Computed values

optB86b-vdW gives Ge3Sn (C2/m) a calculated bandgap of 0.0 eV.
HSE06 gives K3TaSeTe3 (R3m) (+2.4% uniaxial strain along [1-100], other dimensions held) a calculated bandgap of 2.1 eV.
optPBE-vdW gives HfTi3Sn8 (P422) a calculated bandgap of 0.0 eV.
rMS-RPBEl predicts that CaZrPbO5 (P-1) (+2.4% uniaxial strain along [100]) has a calculated bandgap of 1.8 eV.